{"formula": "defect complex of an oxygen vacancy and an added hydrogen atom near the a-SiO2/a-InGaZnO4 heterointerface (model 2)", "case": "2.3 Å into the amorphous InGaZnO4 from interface 1", "xc": "HISS", "remark": "one site in one model; the defect moves or rebonds away from this site; an unsure charge correction; a lower structure may be missing; the passivant doesn't stay bonded at the defect; a nearby site is lower; a lower state of another sort isn't counted; includes a wider rearrangement of the stack; not checked against measurements", "binding energy Eb referenced to an isolated H atom, positive for a bound state, for the Fermi level at the valence band maximum of amorphous InGaZnO4 [eV]": 5.76, "detachment energy of hydrogen as a free atom when the Fermi level lies at midgap of amorphous InGaZnO4 [eV]": 3.99, "E_bind of H (isolated-atom reference, positive = stable against loss of the atom), EF at the amorphous InGaZnO4 CBM [eV]": 2.21}